DFT results

Formula & Space group & Case & Theory & Remark & Result \\
\hline
Ga2Al4AsSb5 & P3m1 & Pb substituting for Al (site 2 of 4), 1 in 16 & r2SCAN+rVV10 & doubtful: the moment doesn't fit the electron count, so bands are partly filled on this k-mesh & net spin moment of the cell 0.556 μB; largest spin moment on one atom 0.061 μB \\
tetragonal AlZr$_6$Mg & P4/mmm, No. 123 & manganese-on-magnesium substitution, 1 in every 4 substituted & AM05 & doubtful & net spin moment of the cell 4.157 μB \\
trigonal CrW$_2$S$_4$Se$_2$ & P3m1, No. 156 & neutral missing sulfur atom (site 3 of 4), supercell of 36 atoms & r2SCAN+rVV10 & doubtful: the cells may be in different spin or electronic states, so their differences needn't come from the stated change & net spin moment of the cell 8 μB; largest spin moment on one atom 2.353 μB \\
rhombohedral MnCdBr$_4$ & R$\bar{3}$m, No. 166 & gold-on-manganese substitution, 1 in every 4 substituted & BEEF-vdW & - & net spin moment of the cell 16 μB; largest spin moment on one atom 4.483 μB \\
trigonal ordered W$_{0.5}$Mo$_{0.5}$Se$_{0.5}$Te$_{1.5}$ & P3m1, No. 156 & iron-on-molybdenum substitution (site 1 of 2), 1 in every 6 substituted & rVV10 & doubtful: the moment doesn't fit the electron count, so bands are partly filled on this k-mesh & net spin moment of the cell 1.854 μB; largest spin moment on one atom 1.614 μB \\
trigonal SnCs$_2$Cl$_6$ & P$\bar{3}$m1, No. 164 & neutral missing chlorine atom, supercell of 27 atoms & r2SCAN+D3(BJ) & - & net spin moment of the cell 1 μB; largest spin moment on one atom 0.242 μB \\
tetragonal SnSr$_2$O$_4$ & P4$_2$/ncm, No. 138 & silicon-on-oxygen substitution (site 1 of 3), 1 in every 16 substituted & r2SCAN & doubtful: the moment doesn't fit the electron count, so bands are partly filled on this k-mesh & net spin moment of the cell 1.375 μB; largest spin moment on one atom 0.115 μB \\
rhombohedral H$_6$Cu$_3$NiO$_6$Cl$_2$ & R$\bar{3}$m, No. 166 & neutral nickel interstitial, supercell of 36 atoms & PBEsol & doubtful: the cells may be in different spin or electronic states, so their differences needn't come from the stated change & net spin moment of the cell 5.974 μB \\
Ba2LaRuO6 & P-1 & Lu substituting for Ba, 12.5% Lu & PBEsol & not the ground state; doubtful & net spin moment of the cell 11 μB \\
CoCl3 & - & neutral Cl vacancy in a sheet, 32-atom cell & mBEEF & - & net spin moment of the cell 17 μB; largest spin moment on one atom 2.258 μB \\
ilmenite SnCdO$_3$ & R$\bar{3}$, No. 148 & ruthenium-on-tin substitution, 1 in every 8 substituted & MGGAC & - & net spin moment of the cell 2 μB; largest spin moment on one atom 1.639 μB \\
rhombohedral SnSrNa$_2$Cl$_6$ & R3, No. 146 & zinc-on-sodium substitution (site 1 of 2), 1 in every 8 substituted & r2SCAN & - & net spin moment of the cell 1 μB; largest spin moment on one atom 0.460 μB \\
orthorhombic Sn$_2$CaO$_4$ & Imma, No. 74 & arsenic-on-tin substitution (2-fold site), with 25% arsenic & mTASK & - & net spin moment of the cell 1 μB; largest spin moment on one atom 0.428 μB \\
MgC2 & P42/mnm & Br substituting for Mg, 1 in 16 & r2SCAN & - & net spin moment of the cell 1 μB; largest spin moment on one atom 0.259 μB \\
palmierite-type V$_2$Sr$_3$O$_8$ & - & cerium-on-strontium substitution (6-fold site), 1 in every 6 substituted & PBEsol & - & net spin moment of the cell 2 μB; largest spin moment on one atom 1.028 μB \\
Li2Ba2PSb & P-6m2 & neutral P vacancy, 24-atom cell & PBEsol & doubtful & net spin moment of the cell 0.007 μB; largest spin moment on one atom 0.000 μB \\
CrInS$_3$ & - & antimony-on-sulfur substitution (next to 1 Cr and 2 In) in a sheet, 1 in every 12 substituted & MS0 & doubtful: the moment doesn't fit the electron count, so bands are partly filled on this k-mesh & net spin moment of the cell 12.33 μB; largest spin moment on one atom 3.098 μB \\
monoclinic ordered W$_{0.5}$Mo$_{0.5}$S$_{1.25}$Se$_{0.75}$ & Cm, No. 8 & indium-on-molybdenum substitution (next to 3 S and 3 Se), 1 in every 4 substituted & optB88-vdW & doubtful & net spin moment of the cell 0.473 μB; largest spin moment on one atom 0.197 μB \\
R-phase FeBiO$_3$ & - & zirconium-on-iron substitution, 1 in every 8 substituted & PBEsol & doubtful: the moment doesn't fit the electron count, so bands are partly filled on this k-mesh & net spin moment of the cell 4.54 μB; largest spin moment on one atom 3.576 μB \\
WSe2 & P-6m2 & Ta substituting for W (site 1 of 3), 1 in 12 & DD-PBE0 & doubtful & net spin moment of the cell 0.500 μB; largest spin moment on one atom 0.121 μB \\
monoclinic Bi$_2$Ba$_5$O$_2$ & C2/m, No. 12 & tin-on-bismuth substitution, 1 in every 8 substituted & r2SCAN & - & net spin moment of the cell 1 μB; largest spin moment on one atom 0.360 μB \\
La2FeSnO6 & R-3 & neutral Sn vacancy, 40-atom cell & r2SCAN+rVV10 & not the ground state & net spin moment of the cell 20 μB; largest spin moment on one atom 4.093 μB \\
6H-Ta$_2$Ba$_4$O$_9$ & P6$_3$/m, No. 176 & sodium-on-barium substitution (site 2 of 3), 1 in every 8 substituted & MS0 & doubtful & net spin moment of the cell 1 μB; largest spin moment on one atom 0.113 μB \\
cubic GaCo$_7$ & Fm$\bar{3}$m, No. 225 & germanium-on-gallium substitution, 1 in every 4 substituted & r2SCAN+rVV10 & doubtful & net spin moment of the cell 47.05 μB \\
cubic perovskite VCsF$_3$ & - & neutral missing cesium atom, supercell of 40 atoms & TASK & doubtful & net spin moment of the cell 0.003 μB; largest spin moment on one atom 2.701 μB \\
monoclinic PtSnO$_4$ & P2/m, No. 10 & neutral missing tin atom, supercell of 24 atoms & SOGGA & doubtful: the moment doesn't fit the electron count, so bands are partly filled on this k-mesh & net spin moment of the cell 2.853 μB; largest spin moment on one atom 0.295 μB \\
monoclinic ordered Cd$_{0.6}$Zn$_{0.4}$S$_{0.8}$Te$_{0.2}$ & C2, No. 5 & gold-on-cadmium substitution (site 1 of 3), 1 in every 9 substituted & LDA & doubtful & net spin moment of the cell 0.466 μB; largest spin moment on one atom 0.120 μB \\
orthorhombic Mg$_2$SiO$_4$ & Cmc2$_1$, No. 36 & gallium-on-magnesium substitution (6-fold site), 1 in every 12 substituted & vdW-DF-cx & - & net spin moment of the cell 0.959 μB; largest spin moment on one atom 0.413 μB \\
alpha-MoO$_3$ & Pnma, No. 62 & arsenic-on-molybdenum substitution, with 12.5% arsenic & r2SCAN & - & net spin moment of the cell 1 μB; largest spin moment on one atom 0.737 μB \\
L12 Fe$_3$Ge & - & palladium-on-germanium substitution, 1 in every 8 substituted & LDA & doubtful & net spin moment of the cell 53.63 μB \\
rhombohedral TiIn$_3$Y$_3$S$_8$ & R$\bar{3}$m, No. 166 & neutral titanium-on-indium antisite defect, supercell of 30 atoms & r2SCAN & - & net spin moment of the cell 3 μB; largest spin moment on one atom 1.707 μB \\
trigonal Ga$_6$PAs$_2$Sb$_3$ & P3m1, No. 156 & neutral hydrogen interstitial defect, supercell of 36 atoms & PBEsol+D3(BJ) & doubtful & net spin moment of the cell 0.363 μB; largest spin moment on one atom 0.043 μB \\